An In atom (bonded to 5 O; 3.42 Å from the defect) at interstitial H (charge -1; as H on metal; nearest metals Ga at 1.5 Å, Ga at 2.3 Å, Ga at 2.9 Å, Ga at 3.3 Å and In at 3.4 Å) in amorphous In-Ga mixed oxide with a molar In-to-Ga ratio of 1:5 was studied in DFT-r2SCAN (remark: such values missed their lab check, which had only other elements; a learned potential made the glass; usually not the lowest form at this charge), where its ¹¹⁵In NQCC (C_Q) equals 261 MHz and its quadrupole asymmetry parameter η equals 0.65.